Computed values

## ordered Hf$_{0.5}$Zr$_{0.5}$O$_{2}$ (space group Pc, no. 7), $\mathrm{W_{Hf}}$-$\mathrm{F_{O}}$, polar orthorhombic phase, Hf and Zr in alternate (001) planes, charge -1, spin 1, on the O site with 2 Hf and 1 Zr at a mean 2.11 Å, about C1 symmetry, nucleus: W with 5 O at 2.05 to 2.25 Å, 1 F at 2.32 Å and 1 Zr at 2.81 Å, part of the defect and with the most spin
r2SCAN on HSE06 geometries results
remark: transition-metal guests' couplings missed their lab check; the orbital term is left out, and may be large; the isotropic part lacks core polarization; in a test radical the isotropic part was over 25% off the all-electron value
b(¹⁸³W) (hyperfine tensor with A∥ = a + 2b): 6.51 MHz

## monoclinic hafnium(IV) oxide, $\mathrm{W_{Hf}}$-$\mathrm{Ba_{Hf}}$, charge -2, spin 1, about C1 symmetry, nucleus: W with 7 O at 1.94 to 2.27 Å, part of the defect and with the most spin
DFT-HSE06 results
remark: transition-metal guests' couplings missed their lab check; the orbital term is left out, and may be large; the isotropic part lacks core polarization; in a test radical the isotropic part was over 25% off the all-electron value
b(¹⁸³W) (hyperfine tensor with A∥ = a + 2b): -9.02 MHz